Simulation summary

compound & symmetry & system & functional & remark & hole mass (harmonic mean over directions) [m_e] \\
\hline
BaPbSeTe & R3m & - & DFT (r2SCAN) & - & 0.537 \\
La2PbI2 & R-3m & under biaxial strain of +1% in the (001) plane & HLE17 & doubtful & 2.005 \\
Cu2AlBSe4 & Ama2 & - & TASK & - & 0.395 \\
LuAgS2 & I41md & under 6 GPa pressure & SCAN & - & 0.457 \\